* tetragonal BaZrO3 (space group I4/mcm), As_{O} defect (site 1 of 2), sublattice concentration 1/18: DFT (LDA) (remark: doubtful) total spin magnetic moment of the cell 0.111 Bohr magnetons, largest single-site spin moment (m_max) 0.038 Bohr magnetons